When LuScTa2O8 in P2 (-1.5% biaxial strain in the (001) plane) is calculated with DFT (PBEsol), the strain-induced change in total energy is 5.219 meV atom⁻¹ and the average in-plane stress (tensile positive) is -4.459 GPa.
When C3Hf2Ti in P2/m, no. 10 (-1.2% biaxial strain in the (001) plane) is calculated with DFT (PBEsol) (remark: doubtful), the strain-induced change in total energy is 5.731 meV atom⁻¹.
We ran r2SCAN meta-GGA on chalcopyrite BeSiN2 in I-42d (-1.2% uniaxial strain along [001]) and found that its strain-induced change in total energy is 1.179 meV atom⁻¹ and its uniaxial stress (+ tensile, − compressive) is -3.864 GPa.
When Bi3In2Sb in P-6m2, no. 187 (-1.5% biaxial strain in the (10-10) plane) is calculated with CHGNet 0.3.0 (machine-learned potential), the strain-induced change in total energy is -2.122 meV atom⁻¹ and the average in-plane stress (tensile positive) is 0.202 GPa.
When stannite Cu2HgSiTe4 in I-42m (-1.2% biaxial strain in the (001) plane) is calculated with MACE-MPA-0 (machine-learned potential), the strain-induced change in total energy is 1.415 meV atom⁻¹ and the average in-plane stress (tensile positive) is -0.654 GPa.
We ran PET-OMat-S (machine-learned potential) on ordered Hf0.5Ti0.5GeSi in F222, no. 22 (-1% uniaxial strain along [100]) and found that its strain-induced change in total energy is 1.162 meV atom⁻¹ and its uniaxial stress (+ tensile, − compressive) is -2.347 GPa.
We ran SevenNet-l3i5 (machine-learned potential) on AsGePZn in I212121, no. 24 (+2% uniaxial strain along [010]) and found that its strain-induced change in total energy is 1.419 meV atom⁻¹ and its uniaxial stress (+ tensile, − compressive) is 1.059 GPa.
We ran PET-OMat-S (machine-learned potential) on K2PtBr4 in P4/mmm (+0.8% biaxial strain in the (001) plane) and found that its strain-induced change in total energy is 0.341 meV atom⁻¹ and its average in-plane stress (tensile positive) is 0.184 GPa.
When ordered Sn0.75Si0.25O2 in C2/m, no. 12 (-1% biaxial strain in the (001) plane) is calculated with PET-OMAD-S (machine-learned potential), the strain-induced change in total energy is 2.118 meV atom⁻¹ and the average in-plane stress (tensile positive) is -3.196 GPa.
When ordered InGa0.5Al0.5O3 in P-6m2, no. 187 (-0.75% biaxial strain in the (0001) plane) is calculated with MACE-MPA-0 (machine-learned potential), the strain-induced change in total energy is 1.223 meV atom⁻¹ and the average in-plane stress (tensile positive) is -2.282 GPa.
We ran PET-OMat-S (machine-learned potential) on Al3C6Zr4 in P63/mmc, no. 194 (+2% uniaxial strain along [11-20], other dimensions held) and found that its strain-induced change in total energy is 5.933 meV atom⁻¹ and its uniaxial stress (+ tensile, − compressive) is 7.510 GPa.
We ran DFT (PBEsol) on CuAlTi2O6 in R3 (-1.2% biaxial strain in the (0001) plane) and found that its strain-induced change in total energy is 3.869 meV atom⁻¹ and its average in-plane stress (tensile positive) is -5.348 GPa.
We ran SevenNet-0+D3(BJ) (machine-learned potential) on ordered In0.5Al0.5P0.5As0.5 in P3m1, no. 156 (+0.5% biaxial strain in the (0001) plane) and found that its strain-induced change in total energy is 0.456 meV atom⁻¹ and its average in-plane stress (tensile positive) is 0.607 GPa.
When CdO (cadmium(II) oxide) in F-43m, no. 216 (-1.5% biaxial strain in the (001) plane) is calculated with LAK, the strain-induced change in total energy is 1.588 meV atom⁻¹ and the average in-plane stress (tensile positive) is -0.901 GPa.
When ordered Ga0.5Al0.5P in P-4m2, no. 115 (+1.5% uniaxial strain along [100], other dimensions held) is calculated with rSCAN, the strain-induced change in total energy is 2.463 meV atom⁻¹ and the uniaxial stress (+ tensile, − compressive) is 2.548 GPa.
When CGe2Si2Sn in Imm2, no. 44 (+2.4% uniaxial strain along [010]) is calculated with PET-OMAD-S (machine-learned potential), the strain-induced change in total energy is 4.796 meV atom⁻¹ and the uniaxial stress (+ tensile, − compressive) is 3.389 GPa.
We ran PET-MAD-S 1.6 (machine-learned potential) on Mg3S2Se in P-3m1, no. 164 (-2% biaxial strain in the (11-20) plane) and found that its strain-induced change in total energy is 7.689 meV atom⁻¹ and its average in-plane stress (tensile positive) is -3.414 GPa.
When ordered Ta0.5Nb0.5C in P-6m2, no. 187 (-2.4% biaxial strain in the (0001) plane) is calculated with PET-OMat-S (machine-learned potential), the strain-induced change in total energy is 24.44 meV atom⁻¹ and the average in-plane stress (tensile positive) is -14.36 GPa.
When hexagonal dilithium peroxide (+1.6% uniaxial strain along [11-20], other dimensions held) is calculated with DFT (PBE), the strain-induced change in total energy is 0.748 meV atom⁻¹ and the uniaxial stress (+ tensile, − compressive) is 2.487 GPa.
We ran DFT (PBEsol) on Ag2Al5Ni in Pmm2, no. 25 (+2.4% biaxial strain in the (001) plane) (remark: doubtful) and found that its strain-induced change in total energy is 7.293 meV atom⁻¹.
We ran DFT-LDA on CNNaO in R3m, no. 160 (+2.4% uniaxial strain along [0001], other dimensions held) and found that its strain-induced change in total energy is 2.767 meV atom⁻¹ and its uniaxial stress (+ tensile, − compressive) is 2.834 GPa.
When Co3Fe4Mn in Pm, no. 6 (-0.5% uniaxial strain along [001]) is calculated with PET-OMat-S (machine-learned potential), the strain-induced change in total energy is 0.245 meV atom⁻¹ and the uniaxial stress (+ tensile, − compressive) is -1.376 GPa.
We ran GFN1-xTB (tight binding) on SSeZr in P3m1, no. 156 (+2.4% uniaxial strain along [11-20], other dimensions held) (remark: doubtful: it relaxed to a cell whose proportions differ from the given one's by over 8%) and found that its strain-induced change in total energy is 3.589 meV atom⁻¹ and its uniaxial stress (+ tensile, − compressive) is 2.061 GPa.
We ran PET-OMat-S (machine-learned potential) on Li2MgMnPd4 in R-3m (-3.6% biaxial strain in the (0001) plane) and found that its strain-induced change in total energy is 22.94 meV atom⁻¹ and its average in-plane stress (tensile positive) is -7.266 GPa.
When ordered Hf0.75Zr0.25S2 in C2/m, no. 12 (+3% biaxial strain in the (100) plane) is calculated with PET-OMat-S+D3(BJ) (machine-learned potential), the strain-induced change in total energy is 19.04 meV atom⁻¹ and the average in-plane stress (tensile positive) is 4.530 GPa.
We ran PET-OMat-S (machine-learned potential) on Pb3S4Sn in P4/mmm, no. 123 (+1.6% biaxial strain in the (110) plane) and found that its strain-induced change in total energy is 5.275 meV atom⁻¹ and its average in-plane stress (tensile positive) is 1.906 GPa.
When monoclinic potassium hexabromostannate(IV) (-1.5% biaxial strain in the (001) plane, other dimensions held) is calculated with r2SCAN meta-GGA, the strain-induced change in total energy is 1.379 meV atom⁻¹ and the average in-plane stress (tensile positive) is -0.393 GPa.
When N7Nb6Ta in P-6m2, no. 187 (-2.4% biaxial strain in the (0001) plane) is calculated with DFT (PBE), the strain-induced change in total energy is 30.48 meV atom⁻¹ and the average in-plane stress (tensile positive) is -19.10 GPa.
When GeSi2O6 in C222 (+1% uniaxial strain along [100]) is calculated with r2SCAN meta-GGA, the strain-induced change in total energy is 0.574 meV atom⁻¹ and the uniaxial stress (+ tensile, − compressive) is 1.278 GPa.
When Pt4GeSi3 in Pm (-2.4% biaxial strain in the (100) plane) is calculated with SevenNet-l3i5 (machine-learned potential), the strain-induced change in total energy is 7.922 meV atom⁻¹ and the average in-plane stress (tensile positive) is -3.128 GPa.
We ran DFT (PBEsol) on PbBi2TiO6 in R3 (+2% biaxial strain in the (0001) plane, other dimensions held) and found that its strain-induced change in total energy is 9.255 meV atom⁻¹ and its average in-plane stress (tensile positive) is 5.045 GPa.
We ran WC on PbTiO3 (lead titanium oxide) in P4mm, no. 99 (+3.6% biaxial strain in the (100) plane) and found that its strain-induced change in total energy is 16.70 meV atom⁻¹ and its average in-plane stress (tensile positive) is 5.464 GPa.